Simulation summary

According to r2SCAN on r2SCAN+rVV10 geometries, a surface Al atom (bonded to 4 O, and to C of the adsorbate; 0.9 Å below the adsorbate-free surface's top heavy atom) beside reacted AlMe3 (split into C2H6Al (on Al and O) and CH3 (on Al)) on bare non-crystalline Al2O3 (coverage 0.90 per nm²) (remark: one small patch, and a learned potential made the glass; other products may be lower) has a Bader charge on Al in the ground state of 2.44 e and a Bader charge of Al with the core hole (hole charge included) of 2.76 e.